We ran r2SCAN meta-GGA on cubic ZnIrBa2O6 (space group Fm-3m) and found that its magnetic moment is 0.30 μB/atom.

We ran revTPSS on monoclinic Cr5RbS8 (space group C2/m) (+1.5% biaxial strain in the (001) plane) and found that its magnetic moment is 1.07 μB/atom.

We ran DFT-LDA on rhombohedral FeCaSb2O6 (space group R3) (on the lattice of CaFeBi2O6) and found that its magnetic moment is 0.40 μB/atom.

When tetragonal NiSr3N2O (space group P4/mmm) is calculated with GGA-PBEsol (remark: not the ground state), the magnetic moment is 0.26 μB/atom.

When tetragonal MnMgSe2 (space group P-4m2) (+1% biaxial strain in the (001) plane) is calculated with mTASK, the magnetic moment is 1.25 μB/atom.

We ran GGA-PBEsol on monoclinic NiPtFe3Ti (space group Pm) (on the lattice of MnFe3PtNi) and found that its magnetic moment is 0.92 μB/atom.

When tetragonal Fe2RuPb3O9 (space group P4/mmm) is calculated with vdW-DF-cx, the magnetic moment is 0.47 μB/atom.

We ran r2SCAN meta-GGA on tetragonal Cu3Fe (space group I4/mmm) and found that its magnetic moment is 0.79 μB/atom.

We ran HSEsol on tetragonal Ni9Co2Fe (space group P4/mmm) and found that its magnetic moment is 1.20 μB/atom.

We ran rVV10 on C2CuN2Se2 (space group P21/c) (on the lattice of C2HgN2Se2) and found that its magnetic moment is 0.06 μB/atom.

When orthorhombic Ni3CoFe2Mn2 (space group Fmmm) is calculated with HSEsol (remark: doubtful: the cells may differ in a second way, such as a distortion that only some of them made, so their differences needn't come from the stated change), the magnetic moment is 0.25 μB/atom.

When tetragonal Sn2Co4CuMn (space group P4/mmm) (+1.5% biaxial strain in the (001) plane) is calculated with HISS (remark: doubtful: it relaxed to a cell whose proportions differ from the given one's by over 8%), the magnetic moment is 1.41 μB/atom.